a-SiO2 (4.1 OH/nm²), reaction Ru(cymene)(chd) → Ru(cymene)* + chd (with further changes of bonds; Ru(cymene)(chd) = (1,3-cyclohexadiene)(p-cymene)ruthenium), 1.45 nm² slab cell, gas phase at 10 Pa
functional: transition-state theory on HSE06-D3(BJ)//r2SCAN+rVV10
remark: r2SCAN+rVV10 missed its lab check on sticking probabilities; a lower path may exist; one patch of a glass that a learned potential made; other bonds change too; the products lie above the transition state; the saddle may be that of another motion; the slab has a lower form; with estimated vibrations
Arrhenius activation energy of the surface reaction starting from the adsorbed state at 250 °C: 1.90 eV
log10 of the rate constant from the adsorbed state in s⁻¹ at 250 °C: -6.2
log10 γ (γ = reaction probability per collision) at 250 °C: -13.4

SiO2/Si3N4 interface, Si atom (bonded to 4 N at 1.68 to 1.82 Å; 3.1 Å from the defect's centre; 6.9 Å into the amorphous Si3N4 from the interface) at an N vacancy (charge -1; 4.6 Å into the amorphous Si3N4 from the interface) in a stack
functional: HSE06
remark: one small model of the interface
ground-state IAO charge of Si: 1.50 e

Σ51 (117)[1-10] symmetric tilt grain boundary in bcc Mo
functional: r2SCAN
minimum Mo–Mo separation: 2.58 Å

Ta2C (P-3m1), Mo migration by the vacancy mechanism, on Ta's site, paired with a vacancy of Ta
functional: RPBE on r2SCAN geometries
remark: not checked against measurements
solute–vacancy binding energy (positive = attractive): 0.09 eV

Co-decorated Σ3(111)/[1-10] coherent twin GB in fcc-Cu, on Cu sites, solute coverage 6.02 atoms/nm²
functional: r2SCAN
remark: the solute's site lies off the boundary plane
d_min(Co-Cu): 2.53 Å
net Bader charge of the Co solute atom: 0.19 e
dilation normal to the GB plane relative to the clean GB: 0.02 Å
μ(Co solute): 1.84 Bohr magnetons

α-quartz GeO2 (P3121), N on O's site, charge 0, spin 1/2, about C1 symmetry, nucleus: N with 2 Ge at 1.82 to 1.83 Å, part of the defect and with the most spin
functional: PBEsol on HSE06 geometries
¹⁴N Fermi contact hyperfine constant: 18.9 MHz
¹⁴N anisotropic hyperfine constant b (A∥ = a + 2b): 38.7 MHz
N↑ − N↓ in the atom's Voronoi cell: 0.868 electrons

wurtzite AlN (P63mc), interstitial As, in the lowest form on its migration path
functional: r2SCAN
remark: a rival form or path lies close; not checked against measurements
algebraically smallest eigenvalue of P_ij, the elastic dipole tensor, in the -1 charge state with E_F at the valence-band edge (positive if the crystal expands): 23.6 eV
elastic dipole P_mid (intermediate eigenvalue, positive for outward expansion of the crystal), charge -1, E_F = VBM: 33.6 eV
largest eigenvalue of the defect force-dipole tensor at charge -1, with the Fermi level at the valence band edge (positive when the defect expands the lattice): 38.6 eV

H-saturated Ge(100)-(2×1) dimer surface, one H per dimer atom, reaction Ge-H* + AlMe2(OiPr) → Ge-AlMe(OiPr)* + CH4 (ligand exchange on a hydrogen-ended surface), 1.28 nm² supercell
functional: r2SCAN+rVV10
ZPE correction to the activation barrier, relative to the adsorbed state: -0.02 eV
difference in zero-point energy between the transition state and the separated reactants: -0.01 eV
ΔZPE_ads before reaction: 0.01 eV
zero-point energy correction to the reaction energy from the separated reactants to the separated products: 0.08 eV

reaction 3 Rh(CH2CHCH2)(CO)2(g) + 4 SiH3N(CH3)2(g) → Rh3Si4(s) + 3 CH3CHCH2(g) + 4 HN(CH3)2(g) + 6 CO(g) + 5/2 H2(g)
functional: r2SCAN+rVV10//rev-vdW-DF2
remark: this method missed its lab check, putting depositions too far uphill
electronic contribution to the reaction energy: -2.77 eV
ΔG at 200 °C with each gas at 1 bar: -7.84 eV
ΔG at 300 °C with each gas at 1 bar: -8.90 eV
ΔG at 400 °C with each gas at 1 bar: -9.95 eV

(100) silicon with a 2×1 dimer reconstruction and every dimer atom singly Cl-terminated, etch step (*Si)2(*SiCl)SiCl + HCl(g) → (*Si)2SiCl2 + *SiHCl (HCl breaking the Si-Si dimer bond; doped with P; P in place of a subsurface Si, two bonds from the site), cell area 1.18 nm²
functional: RPBE//r2SCAN+rVV10
remark: r2SCAN+rVV10 missed its lab check on barriers; a state is metallic, and so sensitive to the k-mesh; for very heavy doping, and the dopant's effect is uncertain by about 0.1 eV
activation energy from the adsorbed state: 2.24 eV
transition state energy E_TS referenced to the free reactants: 2.27 eV
reverse barrier height: 1.39 eV
overall reaction barrier, taken as the greatest climb from any state to one after it: 2.27 eV

gas-phase dissociative ionization e⁻ + As(OEt) → As + OEt⁺ (rearranged) + 2 e⁻
functional: r2SCAN-D4//ωB97X-D3(BJ)
remark: not checked against measurements
thermodynamic threshold energy at 0 K: 9.08 eV

the reaction Ta(NH2)Br* + H* → Ta(NH2)* + HBr* on N-terminated ε-TaN(10-11)
functional: RPBE//rev-vdW-DF2
remark: this method puts whole depositions too far uphill
reaction energy at infinite separation of the adsorbed species: 3.03 eV

gas-phase bond fission of FeO2 yielding FeO + O
functional: B2GP-PLYP-D3(BJ)//ωB97X-D3(BJ)
remark: not checked against measurements; a ground state's spin is unsure
BDE(0 K): 4.26 eV

B-doped Si (Fd-3m, 3.9×10²⁰ cm⁻³, 0.781 at.% substitutional B), periodic charge-neutral doping, pristine r2SCAN lattice constants, SOC not included
functional: HSE06 on r2SCAN geometries
remark: not checked against measurements
free holes per dopant: 1
calculated intrinsic band gap of the host material: 1.143 eV

amorphous LaAlO3 with one added Zn atom, cell average, taking the minimum-energy configuration from each cell
functional: r2SCAN+rVV10 on r2SCAN geometries
remark: not checked against measurements; a learned potential made the glass
(0/2+) thermodynamic transition level above the valence band edge: 2.94 eV

Si–H bond cleavage in the silicon cluster model Si(SiH3)2F-H by OH⁻ in aqueous solution, explicit solvation by 3 further H2O, 1 mol dm⁻³ etchant, by an associative mechanism
functional: PBE0-D3(BJ)/SMD//B3LYP-D4
remark: this method missed its lab check; in ωB97M-V/SMD it lies below a neighboring minimum, so is no barrier from that side
ΔG‡(TS1) relative to separated reactants (Si–O formation + 2 H transfers, 25 °C): 32.3 kJ mol⁻¹